Within PBE, a (10-10) slab of wurtzite InAs (15.1 Å thick) is found to have an EA of 4.50 eV. Experimentally, InAs (cubic, F-43m) has an electron affinity of 4.9 eV.
A two-dimensional (2D) nanosheet of InTe (indium telluride) (P63/mmc) (1L nanosheet) was studied in LDA, where its EA equals 4.24 eV.
A (11-20) slab of LaYO3 (lanthanum yttrium oxide) (P-3m1) (5.6 Å thick) was studied in LDA (remark: doubtful: the cell's symmetry or starting geometry may have kept it from a lower structure), where its EA equals 1.68 eV.
A two-dimensional (2D) nanosheet of Li2ReCl6 (lithium rhenium chloride) (R-3) (2 monolayers) was studied in LDA, where its EA equals 5.71 eV.
Within rSCAN, the (10-10) surface of wurtzite GaAs (P63mc) (6.9 Å film) is found to have an EA of 3.89 eV. As measured, GaAs (F-43m) has an electron affinity of 4.07 eV (p-type).
A two-dimensional (2D) nanosheet of Zr2TiSe6 (zirconium titanium selenide) was studied in PBE, where its EA equals 5.26 eV.
Within LDA, a (11-20) slab of ScAlN2 (scandium aluminum nitride) (R3m) (9.7 Å thick) is found to have an EA of 2.46 eV.
Within BLYP+D3(BJ), a sheet of BiSbSeTe2 (C2/m) (2 layers) is found to have an EA of 4.13 eV.